| Formula | Case | Theory | Shortest O-Zr bond distance [Å] | Length of the longest oxygen–zirconium bond [Å] |
|---|---|---|---|---|
| clean (-111) face of ZrO2 in the monoclinic phase | surface O atom (bonded to 3 Zr; 2.5 Å below the surface's top heavy atom; one of 3 alike) | r2SCAN+rVV10 | 2.00 | 2.21 |